Simulation summary

When hexagonal Zr4GeC2P (P-6m2) is calculated with r2SCAN, the volume per atom is 16.2 Å3/atom.